crystal, symmetry, case, theory, result
TaMnIrTl, F-43m, -, PBEsol, mean atomic volume 15.6 Å3/atom
Ni6SnAs, P4/mmm, -, N12, mean density of states in a window of roughly ±0.2 eV centred on EF 0.594 states/eV per atom
La2NSc2Sn2, I4/mmm, cell parameters taken from La2Sc2Ge2N, PBEsol, phonon-limited basal-plane resistivity at 300 K 78.54 micro-ohm cm; 300 K lattice-scattering resistivity along c 68.77 micro-ohm cm; electron-phonon mass enhancement parameter λ 0.277; electron MFP at 300 K 3.459 nm
ZrTiGe, P-62m, -, LDA, calculated E_gap 0.00 eV